Simulation summary

HfO2 (amorphous, 6.7 surface F per nm²), reaction [C2H6N]* + MoO2Cl2 → Cl* + [C2H6N]MoO2Cl at a full inhibitor layer of (dimethylamino)trimethylsilane (bound by SiMe3(NMe2) + F* → C2H6N* + SiC3H9F; 2.5 per nm²), supercell area of 1.19 nm² by rev-vdW-DF2//r²SCAN+rVV10 (remark: not checked against measurements; one patch of a glass that a learned potential made; the slab has a lower form) => reaction energy before product desorption, relative to the separated reactants 0.01 eV, reaction energy to the fully separated products, referenced to the separated reactants -0.62 eV
TiN(111) capped by 1 ML O in the next-layer N positions, with one in three O bearing H, reaction C5H13O3Si* + H2O → C5H14O3Si + OH* at a full inhibitor layer of trimethoxy(propyl)silane (bound by Si(nPr)(OMe)3 + H* → SiC5H13O2* + CH4O; 1.8 per nm²), supercell area of 1.62 nm² by r²SCAN+rVV10 (remark: this method missed its lab check on layers' densities and losses) => reaction energy before product desorption, relative to the separated reactants -0.44 eV, reaction energy to the fully separated products, referenced to the separated reactants 1.17 eV, desorption energy of the gaseous by-product 1.61 eV
non-crystalline SiO2 with 4.1 surface OH groups per square nanometer, reaction [C4H12NSi]* + RuCpEt(CO)2 → [C4H12NSi]Ru(C5H5)Et(CO)* + CO (RuCpEt(CO)2 = dicarbonyl(cyclopentadienyl)(ethyl)ruthenium) at a full inhibitor layer of bis(dimethylamino)dimethylsilane (bound by SiMe2(NMe2)2 + H* → SiC4H12N* + C2H7N; 2.1 per nm²), supercell area of 1.45 nm² by optB88-vdW//r²SCAN+rVV10 (remark: not checked against measurements; one patch of a glass that a learned potential made; the slab has a lower form) => reaction energy before product desorption, relative to the separated reactants 0.71 eV, reaction energy to the fully separated products, referenced to the separated reactants 0.96 eV